Computed values

rhombohedral H<sub>6</sub>IrLa (space group R-3m, No. 166)
functional: DFT-r2SCAN
magnetic moment: 0.0 μB per atom

cubic perovskite CoH<sub>3</sub>Mg
functional: DFT-r2SCAN
magnetic moment: 0.0 μB per atom

tetragonal Rh<sub>2</sub>Tl<sub>3</sub> (space group I4/mcm, No. 140)
functional: DFT-r2SCAN
magnetic moment: 0.0 μB per atom

tetragonal Cu<sub>4</sub>Ti<sub>3</sub> (space group I4/mmm, No. 139)
functional: DFT-r2SCAN
remark: the magnetic order is undecided
magnetic moment: 0.0 μB per atom

tetragonal Au<sub>5</sub>CaSi (space group P4/mmm, No. 123)
functional: DFT-r2SCAN
magnetic moment: 0.0 μB per atom

tetragonal As<sub>3</sub>Be<sub>3</sub>MnRb (space group P4mm, No. 99)
functional: r2SCAN+rVV10
magnetic moment: 0.0 μB per atom

monoclinic AcMgO<sub>6</sub>RaTa (space group P2<sub>1</sub>/m, No. 11)
functional: DFT-r2SCAN
magnetic moment: 0.0 μB per atom

BaSrRe2O6 (space group P4/mmm)
functional: DFT-r2SCAN
magnetic moment: 0.0 μB per atom

tetragonal BiO<sub>4</sub>Ra<sub>2</sub> (space group I4/mmm, No. 139)
functional: DFT-r2SCAN
magnetic moment: 0.0 μB per atom

monoclinic Cl<sub>2</sub>O<sub>2</sub>Re (space group C2/m, No. 12)
functional: r2SCAN+rVV10
magnetic moment: 0.0 μB per atom

trigonal CrMoO<sub>6</sub>W (space group P312, No. 149)
functional: DFT-r2SCAN
magnetic moment: 0.0 μB per atom

BaAu(CN)3 (space group P4/nmm)
functional: DFT-r2SCAN
magnetic moment: 0.0 μB per atom

orthorhombic ordered CdSe<sub>0.5</sub>S<sub>0.5</sub> (space group Pmc2<sub>1</sub>, No. 26)
functional: DFT-r2SCAN
magnetic moment: 0.0 μB per atom

rhombohedral NdSiTe<sub>3</sub> (space group R-3, No. 148)
functional: DFT-PBE
remark: 4f moments left out
magnetic moment: 0.0 μB per atom

WCrP2 (space group P63/mmc)
functional: DFT-r2SCAN
magnetic moment: 0.0 μB per atom

orthorhombic ordered Cs<sub>1.5</sub>K<sub>0.5</sub>S (space group Imm2, No. 44)
functional: DFT-r2SCAN
magnetic moment: 0.0 μB per atom